First-principles data

[rSCAN] IrCuAl₄ intermetallic (I422, no. 97): N(E) within ~0.4 eV of EF = 0.359 states/eV per atom
[PBEsol+D3(BJ)] 1T-SnSSe, nanosheet, 2 layers thick: me* = 0.32 m_0
[PET-MAD-S 1.6+D3(BJ) (machine-learned potential)] YSc2Al3N6 (P2/m): θD from the mean sound velocity = 851.0 K
[SCAN] ordered Ta₀.₅Nb₀.₅ (P4/nmm, no. 129): N(E) within ~0.4 eV of EF = 1.335 states/eV per atom